1. In₂Ga₃N₂As₃ (Imm2): r²SCAN enthalpy of formation -0.15 eV atom⁻¹
2. V₂Ag (Fmmm): PBEsol atomic volume 14.2 Å^3/atom
3. Cd₃Mg₃S₂Se₄ (P3m1): PBEsol average electron effective mass 0.15 mₑ
4. GaAl₃N₃P (Amm2), -1.5% [010] uniaxial strain, lateral dimensions fixed: mBEEF computed direct band gap 0.182 eV
5. MgPb₄S₅ (Immm): PBEsol (remark: doubtful) orientationally averaged electronic relative permittivity ε_r,∞ 14.27, mean long-wavelength refractive index 3.778
6. In₂H₂I₃Br (Fmm2): r²SCAN atomic volume 32.3 Å^3/atom
7. SrZn₂Ga (R3̄m): r²SCAN enthalpy of formation -0.28 eV atom⁻¹
8. TlHHfF₆ (P1): PBEsol (remark: doubtful) atomic volume 18.2 Å^3/atom
9. Al3BN2As2 (Cm): LDA atomic volume 13.6 Å^3/atom
10. Nb₅Ag (Cmmm), +3% [100] uniaxial strain, lateral dimensions fixed: HSEsol computed E_gap 0.00 eV
11. CsKRb₂Mg₄P₄ (I4mm), +1% (100) biaxial strain: GW (G0W0 from r2SCAN) computed E_gap 2.56 eV
12. orthorhombic lanthanum yttrium oxide, ε_biax = +2.4% in the (001) plane, all other strains zero: PBEsol (remark: without LO-TO splitting) ω_max(Γ) 569 1/cm
13. MgZn₂In₂Se₆ (P1), +2% (100) biaxial strain: GLLB-SC computed E_gap 2.14 eV
14. KTlI2 (R3m), +1.5% uniaxial strain along [11-20]: PBEsol min. optical phonon freq. at Γ (imag. as negative) 42.41 1/cm, orientationally averaged electronic relative permittivity ε_r,∞ 4.130, mean long-wavelength refractive index 2.032
15. Hf₃ZrTa₂N₆ (C2): PBEsol enthalpy of formation -1.62 eV atom⁻¹
16. Zr₃NbN₄ (Pm3̄m): r²SCAN atomic volume 11.7 Å^3/atom